First-principles data

PBEsol gives Y3Ir2CuAl3 in P-62m a DOS within ~0.2 eV of E_F of 0.524 states/eV per atom.

r²SCAN+D3(BJ) gives Cu2VTeS3 in Cm ((001) in-plane biaxial strain of +1.5%) a DOS within ~0.2 eV of E_F of 0.534 states/eV per atom, a strain energy of 2.509 meV per atom and an avg. in-plane stress (+ = tension) of 1.294 GPa.

SCAN gives SrPd3Au2 in P6/mmm a DOS within ~0.2 eV of E_F of 0.581 states/eV per atom.

LDA predicts that BaSrPtZn in R3m has a DOS within ~0.2 eV of E_F of 0.562 states/eV per atom.